First-principles data

LAK gives cubic AlInO3 in Pm-3m an energy of formation of -2.2 eV per atom.